DFT results

- the aqueous cleavage of the Si-Si bond of SiH3-SiH3 (a cluster model of silicon) by OH⁻, 3 further explicit waters, etchant at 1 mol/L, associative path: ωB97M-V/SMD//B3LYP-D4 (remark: this method missed its lab check) Gibbs energy of the reactant complex relative to the separated reactants (25 °C) 28.6 kJ/mol, Gibbs energy of the first transition state relative to the separated reactants (Si-O forms, 25 °C) 50.4 kJ/mol, Gibbs energy of the first intermediate relative to the separated reactants (adduct, 25 °C) 36.6 kJ/mol, Gibbs energy of the second transition state relative to the separated reactants (Si-Si breaks, 25 °C) 39.2 kJ/mol, Gibbs energy of the second intermediate relative to the separated reactants (with the bond broken and a new group on the center, 25 °C) 22.1 kJ/mol, Gibbs energy of the third transition state relative to the separated reactants (H transfer, 25 °C) 24.7 kJ/mol
- gaseous [(LiCl)2]⁻, doublet, rearranged, anion of: lithium chloride dimer: ωB97X-D3(BJ) (remark: the ion is at best metastable) zero-point energy 0.100 eV